Simulation summary

| Compound | Space group | Case | Theory | Remark | Result |
|---|---|---|---|---|---|
| HfPd7 | Fm-3m, no. 225 | under 3 GPa pressure | DFT (PBEsol) | - | mean atomic volume 14.9 A^3/atom |
| C6N6O3 | P2_1/c, no. 14 | - | r2SCAN+D3(BJ) | - | longest N bond length in the first coordination shell 1.377 Å |
| TaIr2Al5 | I4/mmm, no. 139 | at the lattice parameters of TaCo2Al5 | BLYP | - | density of states N(E) averaged over approximately EF ± 0.2 eV 0.136 states/eV per atom |
| ZnRhTe | F-43m, no. 216 | ε_biax = +1.2% in the (110) plane | vdW-DF2 | doubtful: the differences between the cells may be largely numerical noise or rounding | density of states N(E) averaged over approximately EF ± 0.2 eV 0.619 states/eV per atom |